Simulation summary

yttrium vanadate (YVO4) (Cmcm), hafnium atom occupying an yttrium lattice site (Hf_Y), 1/6 substitution by hybrid DFT (HSE06) → computed largest gap near EF 3.901 eV, computed energy of the lowest unoccupied state relative to the highest occupied state 0.145 eV, M_tot per cell 1 μ_B, largest on-site spin moment 0.389 μ_B; vs measured: undoped YVO4 (I41/amd): band gap 3.7 eV (host lattice of activated phosphor)
Hg2TeS (P1) by DFT (r2SCAN) (remark: doubtful: it includes the strain energy of another functional's geometry) → formation energy -0.14 eV atom⁻¹
VW4Sn (Amm2) by DFT (LDA) → DOS within ~0.4 eV of EF 0.713 states/eV per atom
Mg3GaSn4 (Pmmm), neutral hydrogen at an interstitial site (H_i), 32 atoms per supercell by hybrid DFT (HSE06) → DOS within ~0.4 eV of EF 0.371 states/eV per atom
ThCl4 (I41/a), (100) surface, 12.9 Å film by r2SCAN+D4 → surface energy σ 0.25 J/m2
Cs2MgSnTe4 (I-42m) by PBEsol+D3(BJ) (remark: doubtful: it includes the strain energy of another functional's geometry) → formation energy -0.79 eV atom⁻¹
ordered GaP0.8Sb0.2 (Cm), neutral antimony-on-gallium antisite (SbGa) (site 4 of 5), 30 atoms per supercell, pure elements as reference by DFT (r2SCAN) → E_f 2.93 eV
(010) MnFe2Co8Ni surface (Cmm2), 5.2 Å slab by HSE12 → DOS within ~0.2 eV of EF 0.200 states/eV per atom, spin polarisation of the electronic states near the Fermi level 20.06 %, largest on-site spin moment 3.829 μ_B
As3Se4, antimony atom occupying an arsenic lattice site (SbAs) (site 1 of 2) in a sheet, 1/12 substitution by r2SCAN+SOC → work function φ 4.53 eV
MoReS3Te (Pm), freestanding sheet, 5-layer by DFT (LDA) (remark: doubtful) → work function φ 4.09 eV
Rb2Bi2O5 (P1) by DFT (PBEsol) (remark: doubtful: the cells may differ in a second way, such as a distortion that only some of them made, so their differences needn't come from the stated change) → hole eff. mass (directional harmonic avg.) 4.552 m_0, highest phonon frequency at q = 0 for the cell used in the calculation 595.8 cm⁻¹
NbMoS2Se2 (Pm), arsenic atom occupying a selenium lattice site (AsSe) (site 4 of 4), 1/8 substitution by rev-vdW-DF2 (remark: doubtful: it includes the strain energy of another functional's geometry) → substitution energy 1.55 eV